First-principles data

r2SCAN meta-GGA predicts that an O atom (bonded to 2 In, 1 Ga and 1 Zn; 2.86 Å from the defect) at an O vacancy holding one H (charge +1; as H on metal; the missing O was bonded to 2 In and 2 Zn; nearest metals Zn at 1.7 Å, In at 2.3 Å, Zn at 2.4 Å, In at 2.8 Å and Zn at 4.3 Å) in InGaZnO₄ (amorphous, low density, 5.24 g/cm³) (remark: not checked against measurements; a learned potential made the glass; includes a lasting rearrangement of the glass; without the cell's charged background, about 0.2 eV higher per unit of positive charge; with the core hole its sign may differ) has an initial-state O 1s binding-energy shift (relative to its element's mean in the defect-free film) of 0.84 eV and an initial-state O 1s binding-energy shift (relative to the same atom without the defect) of -0.31 eV.